DFT results

formula & system & functional & remark & isotropic ¹⁷O hyperfine coupling a [MHz] & axial ¹⁷O hyperfine coupling b (A∥ = a + 2b) [MHz] \\
\hline
baddeleyite-type HfO$_{2}$ & beryllium on the hafnium site (Be$_{Hf}$), charge -1, spin 1/2, about C1 symmetry, nucleus: O with 3 Hf at 2.11 to 2.24 Å and 1 O at 2.19 Å, with the most spin & r2SCAN on HSE06 geometries & this charge is never the stable one; in a test radical the isotropic part was over 25% off the all-electron value & -74.3 & -97.0 \\